First-principles data

amorphous SiO2 with 4.1 OH per nm², reaction O-H* + SiH2I2 → O-SiH2I* + HI at a full inhibitor layer of (dimethylamino)trimethylsilane (bound by SiMe3(NMe2) + H* → SiC3H9* + C2H7N; 2.8 per nm²), 1.45 nm² cell, gas at 10 Pa / transition-state theory on ωB97M-V//r²SCAN+rVV10 (remark: not checked against measurements; one patch of a glass that a learned potential made; the slab has a lower form; with estimated vibrations) / activation energy for reaction out of the adsorbed state from the Arrhenius equation at 400 °C: 1.41 eV / decadic logarithm of the rate coefficient in s⁻¹ for reaction out of the adsorbed state at 400 °C: 1.5 / decadic logarithm of the reverse reaction rate constant, k in s⁻¹, at 400 °C: -0.1 / lg of the reactive collision probability at the surface at 400 °C: -12.7
amorphous HfO2 with 6.7×10¹⁴ OH/cm², reaction O-H* + HfCp(OMe)3 → O-Hf(OMe)3* + CpH (HfCp(OMe)3 = (cyclopentadienyl)trimethoxohafnium) at a full inhibitor layer of aniline (bound by aniline + OH* → C6H6N* + H2O; 4.2 per nm²), 1.19 nm² cell, gas at 10 Pa / transition-state theory on optB88-vdW//r²SCAN+rVV10 (remark: not checked against measurements; from a constrained structure, not a true saddle; one patch of a glass that a learned potential made; with estimated vibrations) / decadic logarithm of the rate coefficient in s⁻¹ for reaction out of the adsorbed state at 250 °C: -25.5
bare TiN(100), reaction Ru(chd)(CO)3 → Ru(chd)(CO)2* + CO* (Ru(chd)(CO)3 = tricarbonyl(1,3-cyclohexadiene)ruthenium) at a full inhibitor layer of 3-hexyne (bound by hexyne → C6H9* + ½ H2; 2.8 per nm²), less one molecule per cell,, 1.78 nm² cell, gas at 10 Pa / transition-state theory on rev-vdW-DF2//r²SCAN+rVV10 (remark: not checked against measurements; from a constrained structure, not a true saddle; the product can fall back, so it assumes a further step that takes 1 s; with estimated vibrations) / log10(r_net / s⁻¹) per site at 150 °C, competing reactions neglected: -17.2 / log10(r_net / s⁻¹) per site at 250 °C, competing reactions neglected: -16.8 / log10(r_net / s⁻¹) per site at 350 °C, competing reactions neglected: -16.6
clean Ru(0001), reaction Ru(tmm)(CO)3 → C7H5O3Ru* + H* (by C-H scission; Ru(tmm)(CO)3 = tricarbonyl(trimethylenemethane)ruthenium) at a full inhibitor layer of 1,3-dimethylimidazol-2-ylidene (bound by IMe → C5H7N2* + ½ H2; 3.8 per nm²), less one molecule per cell,, 1.57 nm² cell, gas at 10 Pa / transition-state theory on rev-vdW-DF2//r²SCAN+rVV10 (remark: not checked against measurements; assumes that the H is carried off; the top may be a constrained point on the way into the layer; with estimated vibrations) / log10(r_net / s⁻¹) per site at 150 °C, competing reactions neglected: -1.6 / log10(r_net / s⁻¹) per site at 250 °C, competing reactions neglected: -1.5 / log10(r_net / s⁻¹) per site at 350 °C, competing reactions neglected: -1.5
clean W(110), reaction Mo(NtBu)2(NMe2)2 → Mo(NtBu)(NMe2)2* + NtBu* (Mo(NtBu)2(NMe2)2 = bis(tert-butylimido)bis(dimethylamido)molybdenum) at a full inhibitor layer of aniline (bound by aniline → C6H6N* + ½ H2; 2.7 per nm²), 1.48 nm² cell / rev-vdW-DF2//r²SCAN+rVV10 (remark: not checked against measurements; from a constrained structure, not a true saddle) / transition-state energy referenced to the reactants at infinite separation: 4.24 eV / activation barrier relative to the adsorbed state: 5.15 eV / increase in TS energy caused by the inhibitor, relative to the uninhibited surface, each at its best site: 8.69 eV
clean Cu(111), reaction Ru(tmm)(CO)3 → Ru(tmm)(CO)2* + CO* (Ru(tmm)(CO)3 = tricarbonyl(trimethylenemethane)ruthenium) at a full inhibitor layer of methanesulfonic acid (bound by MeSO3H → CH3SO3* + ½ H2; 5.4 per nm²), 1.48 nm² cell, gas at 10 Pa / transition-state theory on r²SCAN+rVV10 (remark: not checked against measurements; a higher saddle may lie on the way; a surface atom is drawn up, over an unknown barrier; an unconfirmed saddle; the inhibitors move aside, over an unknown barrier; the reference layer relaxed to a lower form; with estimated vibrations) / lg(A/s⁻¹) for the forward reaction of the adsorbed reactant, T = 250 °C: 12.6 / decadic logarithm of the rate coefficient in s⁻¹ for reaction out of the adsorbed state at 250 °C: -7.4